Simulation summary

- bare (-111) surface of the monoclinic polymorph of HfO$_2$, ordered monolayer of the thiol C11H24OS (R-SH → RS* + H*, R = 11-hydroxyundecyl, H* on a surface anion), packing density 4.58 molecules/nm², 2 per supercell: optB88-vdW on rev-vdW-DF2 geometries (remark: this kind of calculation missed its lab check; such changes were mostly too negative; protons moved, so the layer isn't quite the equation's product) change in work function on coating (the step in the vacuum level, with no band bending) 0.52 eV
- Ru(0001) (clean surface), ordered monolayer of the sulfonic acid C8H18O3S (R-SO3H → RSO3* + ½ H2, R = octyl), packing density 3.17 molecules/nm², 1 per supercell: r²SCAN+rVV10 on rev-vdW-DF2 geometries (remark: this kind of calculation missed its lab check; such changes were mostly too negative) change in work function on coating -2.50 eV
- bare (001) surface of the monoclinic polymorph of WO$_3$, ordered monolayer of the alcohol C10H5F17O (R-OH → RO* + H*, R = 1H,1H,2H,2H-perfluorodecyl, H* on a surface anion), packing density 1.84 molecules/nm², 1 per supercell: rev-vdW-DF2 (remark: this kind of calculation missed its lab check; such changes were mostly too negative; protons moved, so the layer isn't quite the equation's product) change in work function on coating (the step in the vacuum level, with no band bending) -0.43 eV
- α-cristobalite SiO2(101) with 4.9 single silanols per nm², ordered monolayer of the aminosilane C12H29NSi (O-H* + R-SiMe2(NMe2) → O-SiMe2R* + HNMe2, R = octyl), 2.45 molecules per nm², 2 per cell: BEEF-vdW on rev-vdW-DF2 geometries (remark: this kind of calculation missed its lab check; such changes were mostly too negative) change in work function on coating (the step in the vacuum level, with no band bending) -0.76 eV
- Cu(111) (clean surface), ordered monolayer of the phosphonic acid C6H7O3P (R-PO(OH)2 → RPO3* + H2, R = phenyl), packing density 4.55 molecules/nm², 2 per supercell: BEEF-vdW on rev-vdW-DF2 geometries (remark: this kind of calculation missed its lab check; such changes were mostly too negative) change in work function on coating -1.07 eV
- bare rutile TiO2(110), ordered monolayer of the phosphonic acid C8H19O3P (R-PO(OH)2 → RPO3H* + H*, R = octyl, H* on a surface anion), packing density 2.61 molecules/nm², 1 per supercell: BEEF-vdW on rev-vdW-DF2 geometries (remark: this kind of calculation missed its lab check; sensitive to the slab's thickness; such changes were mostly too negative) change in work function on coating (the step in the vacuum level, with no band bending) -1.12 eV
- bare Ag(111), ordered monolayer of the thiol C6H5F9S (R-SH → RS* + ½ H2, R = 1H,1H,2H,2H-perfluorohexyl), 2.78 molecules per nm², 1 per cell: rev-vdW-DF2 (remark: this kind of calculation missed its lab check; without the metal adatoms that real thiolates bind; such changes were mostly too negative) change in work function on coating 0.34 eV
- clean α-Al$_2$O$_3$(0001) surface, ordered monolayer of the phosphonic acid C11H25O4P (R-PO(OH)2 → RPO3H* + H*, R = 11-hydroxyundecyl, H* on a surface anion), packing density 2.56 molecules/nm², 1 per supercell: optB88-vdW on rev-vdW-DF2 geometries (remark: this kind of calculation missed its lab check; such changes were mostly too negative; protons moved, so the layer isn't quite the equation's product; includes a rearrangement of the surface) change in work function on coating (the step in the vacuum level, with no band bending) -0.77 eV
- Mo(110) (clean surface), ordered monolayer of the phosphonic acid C10H6F17O3P (R-PO(OH)2 → RPO3* + H2, R = 1H,1H,2H,2H-perfluorodecyl), packing density 2.86 molecules/nm², 1 per supercell: BEEF-vdW on rev-vdW-DF2 geometries (remark: this kind of calculation missed its lab check; such changes were mostly too negative) change in work function on coating -0.68 eV
- β-Si3N4(0001) with 6.0 OH and 6.0 NH per nm², ordered monolayer of the silanetriol C10H7F17O3Si (O-H* + R-Si(OH)3 → O-Si(OH)2R* + H2O, R = 1H,1H,2H,2H-perfluorodecyl), 2 molecules per nm², 1 per cell: BEEF-vdW on rev-vdW-DF2 geometries (remark: this kind of calculation missed its lab check; such changes were mostly too negative; the silanes aren't cross-linked) change in work function on coating (the step in the vacuum level, with no band bending) -1.08 eV
- bare W(110), ordered monolayer of the sulfonic acid C4H10O3S (R-SO3H → RSO3* + ½ H2, R = butyl), 4.72 molecules per nm², 1 per cell: rev-vdW-DF2 (remark: this kind of calculation missed its lab check; such changes were mostly too negative) change in work function on coating -3.46 eV
- Si(111) with a full monolayer of atomic H in atop positions, ordered monolayer of the alkyne C14H26 (Si-H* + R-C≡CH → Si-CH=CHR*, R = dodecyl), packing density 3.13 molecules/nm², 2 per supercell: BEEF-vdW on rev-vdW-DF2 geometries (remark: this kind of calculation missed its lab check; such changes were mostly too negative) change in work function on coating (the step in the vacuum level, with no band bending) -0.85 eV
- Co(0001) (clean surface), ordered monolayer of the sulfonic acid C12H26O3S (R-SO3H → RSO3* + ½ H2, R = dodecyl), packing density 4.76 molecules/nm², 1 per supercell: rev-vdW-DF2 (remark: this kind of calculation missed its lab check; such changes were mostly too negative) change in work function on coating -0.80 eV
- bare (100) surface of TiN, ordered monolayer of the phosphonic acid C11H25O3P (R-PO(OH)2 → RPO3H* + ½ H2, R = undecyl), packing density 3.74 molecules/nm², 1 per supercell: optB88-vdW on rev-vdW-DF2 geometries (remark: this kind of calculation missed its lab check; such changes were mostly too negative; noisy by about 0.05 eV) change in work function on coating 0.56 eV
- bare (111) surface of Cu$_2$O, ordered monolayer of the amine C10H6F17N (R-NH2 → RNH2*, R = 1H,1H,2H,2H-perfluorodecyl), packing density 1.61 molecules/nm², 1 per supercell: BEEF-vdW on rev-vdW-DF2 geometries (remark: this kind of calculation missed its lab check; such changes were mostly too negative; a non-stoichiometric surface may be more stable; includes a rearrangement of the surface; the reference surface relaxed to a lower form) change in work function on coating (the step in the vacuum level, with no band bending) -0.92 eV
- bare (-111) surface of the monoclinic polymorph of ZrO$_2$, ordered monolayer of the alcohol C12H26O (R-OH → RO* + H*, R = dodecyl, H* on a surface anion), packing density 4.51 molecules/nm², 2 per supercell: optB88-vdW on rev-vdW-DF2 geometries (remark: this kind of calculation missed its lab check; such changes were mostly too negative; protons moved, so the layer isn't quite the equation's product) change in work function on coating (the step in the vacuum level, with no band bending) -1.47 eV
- bare wurtzite ZnO(10-10), ordered monolayer of the thiol C4H10S (R-SH → RS* + H*, R = butyl, H* on a surface anion), packing density 4.47 molecules/nm², 3 per supercell: rev-vdW-DF2 (remark: this kind of calculation missed its lab check; such changes were mostly too negative) change in work function on coating (the step in the vacuum level, with no band bending) -0.73 eV